Task: estimate the B2GP-PLYP-D3(BJ)//ωB97X-D3(BJ) result for the gas-phase ion-pair formation e⁻ + Ru(dmbd)(CO)2 → Ru(CO)2⁻ + dmbd⁺ + e⁻ (dmbd: 2,3-dimethylbutadiene) (remark: not checked against measurements).
Answer: thermodynamic threshold energy at 0 K 9.99 eV

Q: What does B2GP-PLYP-D3(BJ)//ωB97X-D3(BJ) give for dissociative electron capture by gaseous Ge(SH)<sub>2</sub> to form the Ge(SH)⁻ anion and neutral SH (remark: not checked against measurements)?
A: The thermodynamic threshold energy at 0 K is 2.34 eV.

Task: estimate the r²SCAN-D4//ωB97X-D3(BJ) result for the gas-phase dissociative ionization e⁻ + SnH2(OH) → SnH2⁺ (as loosely held pieces) + OH + 2 e⁻ (remark: not checked against measurements).
Answer: thermodynamic threshold energy at 0 K 10.67 eV

Task: estimate the ωB97M-V//ωB97X-D3(BJ) result for the gas-phase dissociative ionization e⁻ + W(OMe)4 → W(OMe)3 + OCH3⁺ (rearranged) + 2 e⁻ (remark: not checked against measurements).
Answer: thermodynamic threshold energy at 0 K 11.23 eV

Q: What does r²SCAN-D4//ωB97X-D3(BJ) give for the gas-phase dissociative ionization e⁻ + Mo(NMe2)2 → Mo(NMe2) + NMe2⁺ + 2 e⁻ (remark: not checked against measurements; a ground state's spin is unsure; the ion is taken intact, though it has a lower isomer)?
A: The thermodynamic threshold energy at 0 K is 11.63 eV.

Q: What does B2GP-PLYP-D3(BJ)//ωB97X-D3(BJ) give for the dissociation of gas-phase InH<sub>3</sub>(NH<sub>3</sub>) on electron capture into neutral H and a loose fragment complex of overall formula InH<sub>2</sub>(NH<sub>3</sub>)⁻ (remark: not checked against measurements)?
A: The thermodynamic threshold energy at 0 K is 2.12 eV.

Q: What does ωB97M-V//ωB97X-D3(BJ) give for the gas-phase ion-pair formation e⁻ + MoCp2(OH) → MoCp2⁺ + OH⁻ + e⁻ (remark: not checked against measurements)?
A: The thermodynamic threshold energy at 0 K is 7.29 eV.

Q: What does r²SCAN-D4//ωB97X-D3(BJ) give for the CCl<sub>2</sub>Br + H⁺ + 2e⁻ channel in the electron ionization of gas-phase CHCl<sub>2</sub>Br?
A: The thermodynamic threshold energy at 0 K is 17.30 eV.

Q: What does B2GP-PLYP-D3(BJ)//ωB97X-D3(BJ) give for the gas-phase dissociative electron attachment e⁻ + WClBr4 → WBr4⁻ + Cl (remark: not checked against measurements)?
A: The thermodynamic threshold energy at 0 K is 0.65 eV.

Q: What does PBE0-D3(BJ)//ωB97X-D3(BJ) give for the electron-attachment-induced cleavage of vapor-phase FeOF<sub>2</sub> into neutral FeOF and the atomic fluorine anion (remark: not checked against measurements; the double hybrid and the other functionals disagree; a ground state's spin is unsure)?
A: The thermodynamic threshold energy at 0 K is 0.19 eV.

Task: estimate the ωB97M-V//ωB97X-D3(BJ) result for the gas-phase dissociative electron attachment e⁻ + Co(OAc) → Co + OAc⁻ (remark: not checked against measurements).
Answer: thermodynamic threshold energy at 0 K 0.87 eV

Task: estimate the ωB97M-V//ωB97X-D3(BJ) result for H-atom loss on electron ionization of gaseous GaH<sub>2</sub>(PH<sub>3</sub>) (products: GaH(PH<sub>3</sub>)⁺ + H + 2 e⁻) (remark: not checked against measurements).
Answer: thermodynamic threshold energy at 0 K 9.19 eV

Task: estimate the ωB97M-V//ωB97X-D3(BJ) result for the gas-phase ion-pair formation e⁻ + SeH(NMe2) → SeH⁻ + NMe2⁺ + e⁻ (remark: not checked against measurements; a ground state's spin is unsure; the ion is taken intact, though it has a lower isomer).
Answer: thermodynamic threshold energy at 0 K 8.72 eV

Q: What does CCSD(T)//ωB97X-D3(BJ) give for the gas-phase dissociative ionization e⁻ + InCl2Br → InCl2⁺ + Br + 2 e⁻ (remark: not checked against measurements)?
A: The thermodynamic threshold energy at 0 K is 11.31 eV.

Task: estimate the ωB97M-V//ωB97X-D3(BJ) result for the gas-phase ion-pair formation e⁻ + SnCpMe3 → SnMe3⁺ + Cp⁻ + e⁻ (remark: not checked against measurements).
Answer: thermodynamic threshold energy at 0 K 6.96 eV

Q: What does r²SCAN-D4//ωB97X-D3(BJ) give for O⁻ formation from gaseous MoO<sub>3</sub> by electron-induced ion-pair dissociation, leaving MoO<sub>2</sub>⁺ (remark: not checked against measurements)?
A: The thermodynamic threshold energy at 0 K is 13.23 eV.

Q: What does ωB97M-V//ωB97X-D3(BJ) give for the FeF(CO)⁺ + CO + 2e⁻ channel in electron ionization of gas-phase FeF(CO)<sub>2</sub> (remark: not checked against measurements; a ground state's spin is unsure)?
A: The thermodynamic threshold energy at 0 K is 8.55 eV.

Q: What does ωB97M-V//ωB97X-D3(BJ) give for the gas-phase ion-pair formation e⁻ + SbH2Ph → SbHPh⁺ + H⁻ + e⁻ (remark: not checked against measurements)?
A: The thermodynamic threshold energy at 0 K is 9.39 eV.

Q: What does r²SCAN-D4//ωB97X-D3(BJ) give for the gas-phase dissociative ionization e⁻ + Cu(hfac)(vtms) → Cu(hfac) + SiMe3(vinyl)⁺ + 2 e⁻ (hfac: hexafluoroacetylacetonato, vtms: vinyltrimethylsilane) (remark: not checked against measurements)?
A: The thermodynamic threshold energy at 0 K is 11.03 eV.

Q: What does r²SCAN-D4//ωB97X-D3(BJ) give for the gas-phase dissociative ionization e⁻ + Ti(OEt) → Ti⁺ + OEt + 2 e⁻ (remark: not checked against measurements; a ground state's spin is unsure; a structure keeps a stray imaginary mode)?
A: The thermodynamic threshold energy at 0 K is 10.62 eV.

Q: What does PBE0-D3(BJ)//ωB97X-D3(BJ) give for the gas-phase dissociative ionization e⁻ + FeBr(CO)3 → FeBr(CO)2⁺ + CO + 2 e⁻ (remark: not checked against measurements; a ground state's spin is unsure)?
A: The thermodynamic threshold energy at 0 K is 8.67 eV.

Q: What does B2GP-PLYP-D3(BJ)//ωB97X-D3(BJ) give for the gas-phase dissociative ionization e⁻ + SiH3(dmae) → SiH3 + dmae⁺ (rearranged) + 2 e⁻ (dmae: 2-dimethylaminoethoxo) (remark: not checked against measurements)?
A: The thermodynamic threshold energy at 0 K is 9.51 eV.

Q: What does r²SCAN-D4//ωB97X-D3(BJ) give for the gas-phase dissociative electron attachment e⁻ + HfCl(NMe2)3 → HfCl(NMe2)2⁻ + NMe2 (remark: not checked against measurements)?
A: The thermodynamic threshold energy at 0 K is 3.65 eV.

Q: What does r²SCAN-D4//ωB97X-D3(BJ) give for the gas-phase dissociative ionization e⁻ + ZnCl(NEt2) → Zn(NEt2) + Cl⁺ + 2 e⁻ (remark: not checked against measurements)?
A: The thermodynamic threshold energy at 0 K is 17.65 eV.

Task: estimate the PBE0-D3(BJ)//ωB97X-D3(BJ) result for the gas-phase dissociative electron attachment e⁻ + TaH2Cl → TaHCl⁻ + H (remark: not checked against measurements; a ground state's spin is unsure).
Answer: thermodynamic threshold energy at 0 K 1.95 eV

Q: What does ωB97M-V//ωB97X-D3(BJ) give for the gas-phase dissociative ionization e⁻ + CrO2Br2 → CrOBr2⁺ + O + 2 e⁻ (remark: not checked against measurements; unsure, as CCSD(T) disagrees; the double hybrid and the other functionals disagree; spin-contaminated)?
A: The thermodynamic threshold energy at 0 K is 13.77 eV.

Q: What does ωB97M-V//ωB97X-D3(BJ) give for the gas-phase ion-pair formation e⁻ + BH(NEtMe) → B(NEtMe)⁺ + H⁻ + e⁻ (remark: not checked against measurements)?
A: The thermodynamic threshold energy at 0 K is 10.20 eV.

Task: estimate the r²SCAN-D4//ωB97X-D3(BJ) result for the dissociative attachment process e + BBr<sub>2</sub>(SH) → Br + BBr(SH)⁻ in the gas phase (remark: not checked against measurements).
Answer: thermodynamic threshold energy at 0 K 3.09 eV

Q: What does ωB97M-V//ωB97X-D3(BJ) give for the gas-phase dissociative electron attachment e⁻ + InMe2(SMe) → InMe(SMe)⁻ + CH3 (remark: not checked against measurements)?
A: The thermodynamic threshold energy at 0 K is 0.85 eV.

Task: estimate the r²SCAN-D4//ωB97X-D3(BJ) result for the gas-phase dissociative ionization e⁻ + ZnMe(CH2tBu) → ZnMe⁺ + CH2tBu + 2 e⁻ (remark: not checked against measurements).
Answer: thermodynamic threshold energy at 0 K 10.24 eV

Task: estimate the r²SCAN-D4//ωB97X-D3(BJ) result for the gas-phase dissociative ionization e⁻ + Rh(MeCp) → Rh + MeCp⁺ + 2 e⁻ (remark: not checked against measurements; a ground state's spin is unsure; an atom's spin-orbit lowering may be too small).
Answer: thermodynamic threshold energy at 0 K 10.86 eV

Task: estimate the r²SCAN-D4//ωB97X-D3(BJ) result for the gas-phase ion-pair formation e⁻ + InMeBr → InBr⁺ + CH3⁻ + e⁻ (remark: not checked against measurements).
Answer: thermodynamic threshold energy at 0 K 9.89 eV